{"compound": "a-Ta2O5 with an OH site density of 4.7 sites/nm²", "system": "reaction O-H* + Hf(OtBu)4 → O-Hf(OtBu)3* + tBuOH (Hf(OtBu)4 = tetrakis(tert-butoxo)hafnium), 1.27 nm² surface unit cell", "method": "rev-vdW-DF2//r2SCAN+rVV10", "remark": "not checked against measurements; one patch of a glass that a learned potential made; the slab has a lower form", "reaction energy (from the separated reactants to the adsorbed products) [eV]": -1.95, "reaction energy (from the separated reactants to the separated products) [eV]": -1.13, "desorption energy of the gaseous product [eV]": 0.82}
{"compound": "N2H4* → NH2NH* + H* on Mo(110) precovered with 3.6 Br/nm²", "system": "1.12 nm² surface supercell", "method": "rev-vdW-DF2", "remark": "not checked against measurements", "reaction energy (each species adsorbed separately) [eV]": -1.01}
{"compound": "AlBrCl2(ads) → AlBrCl(ads) + Cl(ads) on Al-terminated Al3Ta(110)", "method": "rev-vdW-DF2", "remark": "this method puts whole depositions too far uphill", "reaction energy (each species adsorbed separately) [eV]": 0.45}
{"compound": "the reaction COH* → CO* + H* on Ru/Si-terminated CsCl-type RuSi(110)", "method": "RPBE//rev-vdW-DF2", "remark": "not checked against measurements", "reaction energy (each species adsorbed separately) [eV]": -1.50}
{"compound": "the reaction CH3NH* → CH3N* + H* on Co/Si-terminated CoSi(100)", "method": "RPBE//rev-vdW-DF2", "remark": "not checked against measurements", "reaction energy (each species adsorbed separately) [eV]": 0.62}
{"compound": "bare Ru(0001)", "system": "reaction Ru(EtCp)2 → C14H17Ru* + H* (by C-H scission; Ru(EtCp)2 = bis(ethylcyclopentadienyl)ruthenium) at a full inhibitor layer of butylamine (bound by BuNH2 → C4H10N* + ½ H2; 2.5 per nm²), less one molecule per cell,, 1.57 nm² cell", "method": "r2SCAN+rVV10", "remark": "not checked against measurements; the inhibitors move aside, over an unknown barrier", "reaction energy (from the separated reactants to the adsorbed products) [eV]": -2.84}
{"compound": "cyclo[CH2CH2CH2CHCH]* + * → cyclo[CH2CH2CHCHCH]* + H* over Ir(211)", "method": "r2SCAN+rVV10//rev-vdW-DF2", "remark": "not checked against measurements", "reaction energy (each species adsorbed separately) [eV]": -0.76}
{"compound": "chlorine-passivated silicon (001) 2×1 surface at +1.5% strain parallel to the surface", "system": "reaction Sn (second layer) + Si (top layer) → Sn (top layer) + Si (second layer) (direct exchange between the top two layers; the two bonded atoms swap places directly, with no adatom or vacancy to help), surface cell area 2.44 nm²", "method": "rev-vdW-DF2//r2SCAN+rVV10", "remark": "not checked against measurements", "reaction energy [eV]": 0.04}
{"compound": "clean Si(100)-p(2×2) with buckled dimers", "system": "reaction PCl3 → PCl* + Cl* + Cl*, 1.18 nm² surface unit cell", "method": "HSE06-D3(BJ)//r2SCAN+rVV10", "remark": "not checked against measurements", "reaction energy (from the separated reactants to the adsorbed products) [eV]": -4.00}
{"compound": "bare W(110)", "system": "reaction [C4H10O3P]* + MoOCl4 → Cl* + [C4H10O3P]MoOCl3* at a full inhibitor layer of butylphosphonic acid (bound by BuPO3H2 → PC4H10O3* + ½ H2; 5.4 per nm²), less one molecule per cell,, 1.48 nm² cell", "method": "rev-vdW-DF2//r2SCAN+rVV10", "remark": "not checked against measurements; the reference layer relaxed to a lower form", "reaction energy (from the separated reactants to the adsorbed products) [eV]": -1.67}
{"compound": "the reaction CH2NH* → CH2N* + H* on Si-terminated IrSi(011) (axes b < a < c)", "method": "RPBE//rev-vdW-DF2", "remark": "not checked against measurements", "reaction energy (each species adsorbed separately) [eV]": 0.27}
{"compound": "clean m-ZrO2(-111)", "system": "etch step (*F)3(*O)2(*OH)ZrF → the surface without it + ZrF4(g) (ZrF4 leaving; once the site has reacted with 4 HF), surface unit cell of 1.33 nm²", "method": "RPBE//r2SCAN+rVV10", "remark": "not checked against measurements; other bonds change too", "reaction energy (to the separated products, at the best site found) [eV]": 0.37}
{"compound": "the reaction Ta(NH)F* → TaNF* + H* on N-terminated ε-TaN(10-11)", "method": "RPBE//rev-vdW-DF2", "remark": "this method puts whole depositions too far uphill", "reaction energy (each species adsorbed separately) [eV]": -0.59}
{"compound": "the reaction CH3C(CH3)O* + O* → CH3C(CH2)O* + OH* on Cu(111)", "method": "RPBE//rev-vdW-DF2", "remark": "not checked against measurements", "reaction energy (each species adsorbed separately) [eV]": 0.26}
{"compound": "the reaction Ti(N(CH3)2)4* → Ti(CH3NCH2)(N(CH3)2)3* + H* on Al-terminated γ-TiAl(110)", "method": "rev-vdW-DF2", "remark": "this method puts whole depositions too far uphill", "reaction energy (each species adsorbed separately) [eV]": -0.38}
{"compound": "reaction Rh(EtCp)(CO)2* + H* → Rh(CO)2* + EtCpH* on Rh(111)", "system": "EtCpH: 1-ethylcyclopentadiene", "method": "RPBE//rev-vdW-DF2", "remark": "this method puts whole depositions too far uphill", "reaction energy (each species adsorbed separately) [eV]": 0.48}
{"compound": "hydrogenated amorphous silicon carbonitride (SiCN:H) with 39% H (modelled as Si36N22C28H54)", "system": "reaction Si-CH3 + HBr → Si-Br + CH4 of one molecule with one Si-CH3 bond, mean over 3 typical bonds", "method": "r2SCAN+rVV10", "remark": "this method missed its lab check on reaction energies; the glass is a bond-switching model", "reaction energy (from the free gas and the empty glass, with the by-product removed to the gas, negative if favourable) [eV]": -1.23}
{"compound": "the reaction CH3C(CH2)OH* → CH3C(CH)OH* + H* on Si-terminated MnP-type RhSi(011) (axes b < a < c)", "method": "RPBE//rev-vdW-DF2", "remark": "not checked against measurements", "reaction energy (each species adsorbed separately) [eV]": -0.20}
{"compound": "SiHBr3(ads) → SiBr3(ads) + H(ads) on Si-terminated NbSi2(10-12)", "method": "optB88-vdW//rev-vdW-DF2", "remark": "not checked against measurements", "reaction energy (each species adsorbed separately) [eV]": -1.03}
{"compound": "reaction PF* → F* + P* on Mo/N-terminated β-Mo2N(001)", "method": "rev-vdW-DF2", "remark": "not checked against measurements", "reaction energy (each species adsorbed separately) [eV]": -1.17}
{"compound": "β-Si3N4 (0001) surface with NH2 and NH densities of 6.0 and 6.0 nm⁻², respectively", "system": "reaction N-H* + ZrCl4 → N-ZrCl3* + HCl (first ligand exchange), surface cell area 1.50 nm²", "method": "ωB97M-V//r2SCAN+rVV10 with a CCSD(T) cluster correction", "remark": "not checked against measurements", "reaction energy (from the separated reactants to the separated products) [eV]": -0.43, "reaction energy (from the separated reactants to the adsorbed products, before desorption) [eV]": -0.83, "desorption energy of the gaseous product [eV]": 0.39}
{"compound": "otherwise clean (001) surface of GaAs in the β2(2×4) structure", "system": "reaction AsH2* → AsH* + H* (decomposition of an adsorbed fragment; the group's H moves to a surface As atom that is three or more bonds from its site, and its As atom bonds to a surface Ga atom that is two bonds from its site) at a threefold atom at the trench's edge and the dimer atom that it bears (Ga-AsH2 and As-H), surface cell area 2.55 nm²", "method": "RPBE//r2SCAN+rVV10", "remark": "not checked against measurements", "reaction energy [eV]": 0.64}
{"compound": "dissociation of SiH2Br2* into SiH2Br* and Br* on Si-terminated hexagonal MoSi2(10-11)", "method": "r2SCAN+rVV10//rev-vdW-DF2", "remark": "not checked against measurements; the surface itself rearranges", "reaction energy (each species adsorbed separately) [eV]": -1.08}
{"compound": "CH3C(CH)O(ads) → CH3CCH(ads) + O(ads) on Si-terminated CoSi2(111)", "method": "r2SCAN+rVV10//rev-vdW-DF2", "remark": "not checked against measurements", "reaction energy (each species adsorbed separately) [eV]": 0.08}
{"compound": "surface reaction CH3NH2_ads → CH3_ads + NH2_ads on Al3Ti(110), Al termination", "method": "optB88-vdW//rev-vdW-DF2", "remark": "not checked against measurements", "reaction energy (each species adsorbed separately) [eV]": -0.62}
{"compound": "borosilicate glass (BSG) with 4 B atoms per 15 Si atoms (Si30B8O72 cell)", "system": "reaction Si-O + HF → Si-F + H-O of one molecule with one Si-O bond, for one representative 1.63 Å Si–O bond, attacked Si coordinated by 4 O, leaving O by 2 Si, Si–O–Si angle 124°", "method": "PBE0-D3(BJ) on r2SCAN+rVV10 geometries", "remark": "the same calculation in r2SCAN+rVV10 missed its lab check on reaction energies; the glass is a bond-switching model", "reaction energy (from the free gas and the empty glass, negative if favourable) [eV]": -0.04}
{"compound": "NH2-terminated α-cristobalite SiO2(101) (4.9 NH2/nm²)", "system": "reaction NH2* + BuSH → SBu* + NH3 (BuSH = butanethiol), 1.63 nm² surface unit cell", "method": "HSE06-D3(BJ)//r2SCAN+rVV10", "remark": "not checked against measurements; the slab has a lower form; the surface is metastable, as it has a lower form", "reaction energy (from the separated reactants to the separated products) [eV]": -0.11}
{"compound": "dissociation of Al(acac)Cl2* into Al(acac)Cl* and Cl* on Al/Sc-terminated Al3Sc(111)", "system": "acac: acetylacetonate", "method": "r2SCAN+rVV10//rev-vdW-DF2", "remark": "this method puts whole depositions too far uphill", "reaction energy (each species adsorbed separately) [eV]": 0.23}
{"compound": "amorphous HfSiO4", "system": "reaction Hf-O + NH3 → Hf-NH2 + H-O of one molecule with one Hf-O bond, lowest found in a search over such bonds", "method": "r2SCAN+rVV10", "remark": "this method missed its lab check on reaction energies; a learned potential made the glass; the search is unsure in glasses with a metal; the attacked bond doesn't fully break", "reaction energy (from the free gas and the empty glass, negative if favourable) [eV]": -1.11}
{"compound": "amorphous SiOₓ with x = 1.5 (modelled as Si44O66)", "system": "reaction Si-O + H2O → Si-OH + H-O of one molecule with one Si-O bond, at one 1.64 Å bond picked as typical, with the attacked Si bonded to 4 O, and the leaving O to 2 Si at an angle of 124° to the bond", "method": "PBE0-D3(BJ) on r2SCAN+rVV10 geometries", "remark": "the same calculation in r2SCAN+rVV10 missed its lab check on reaction energies; the glass is a bond-switching model", "reaction energy (from the free gas and the empty glass, negative if favourable) [eV]": 0.75}
{"compound": "reaction TiCpCl* → TiCl* + (Cp)* on Si-terminated C49-TiSi2(021) (axes a < c < b)", "method": "RPBE//rev-vdW-DF2", "remark": "this method puts whole depositions too far uphill; the surface itself rearranges", "reaction energy (each species adsorbed separately) [eV]": 0.79}
{"compound": "wurtzite-type CoO(0001) surface with a bridging OH coverage of 5.7 nm⁻² (model of the native oxide of Co)", "system": "reaction C5H7O2* + H2O → Hacac + OH* at a full inhibitor layer of acetylacetone (enol) (bound by Hacac + OH* → C5H7O2* + H2O; 2.8 per nm²), 1.40 nm² surface unit cell", "method": "r2SCAN+rVV10", "remark": "this method missed its lab check on layers' densities and losses", "reaction energy (from the separated reactants to the adsorbed products) [eV]": 0.46, "reaction energy (from the separated reactants to the separated products) [eV]": 1.19, "reaction energy (from the separated reactants to the separated products, with the surface annealed) [eV]": 1.05, "desorption energy of the gaseous product [eV]": 0.73}